crystal & space group & case & functional & result \\
\hline
Fe1 Ga1 Ir2 Pd1 Ti2 Zn1 & I2_12_12_1 & - & DFT-r2SCAN & magnetic moment 0.06 μB/atom \\
Ba1 F10 Ga2 Sr1 & Imm2 & - & DFT-HSE06 & calculated smallest direct gap 7.480 eV \\
CsGaSe2 & Immm & at 8 GPa & DFT (LDA) & calculated smallest direct gap 1.797 eV \\
Cd1 Mn1 Nb1 O6 Zn1 & P1 & ferromagnetic & TASK & magnetic moment 0.40 μB/atom \\
Mo3 S1 Se7 Ti1 & Pm & - & r2SCAN+D3(BJ) & lattice constant a 5.788 Å; lattice constant b 3.316 Å; lattice constant c 12.78 Å; density 6.231 g/cm³; mean distance to the nearest neighbour 2.499 Å; β of the conventional cell 90.13 ° \\
AuPdNiGa & Pmmm & - & DFT-r2SCAN & density of states within about 0.2 eV of the Fermi level 0.355 states/eV per atom; mean Fermi velocity 2.618 10⁵ m/s \\
Co2 Ge3 La2 Pb1 Si2 & C2 & - & vdW-DF-cx & calculated band gap 0.00 eV \\
Al4 Ga2 N3 P3 & Cm & under biaxial strain of -2% in the (100) plane & DFT-r2SCAN & volume 14.7 Å³/atom \\